With ωB97X-D3(BJ), we obtain for gaseous Ni(CO)3(PMe3)⁻ (doublet, in loosely held pieces, anion of: tricarbonyl(trimethylphosphine)nickel) (remark: the ion is at best metastable) a Hirshfeld charge on the Ni atom of -0.19 e and a Hirshfeld spin population on the Ni atom of 0.09.